Computed values

DFT (LDA) predicts that perovskite (CaTiO₃)_8 containing 1 Ca-site Nd and 1 Ti-site Al (stress-free P1 structure, one SQS configuration, axes of the pseudocubic cell with a ≤ b ≤ c) (remark: not checked against measurements; the perovskite cell's tilts and polarity may come from its cation order) has a mean octahedron–anion–octahedron bond angle of 154.3 deg and a largest absolute difference between a cell angle and 90° of 0.9 deg.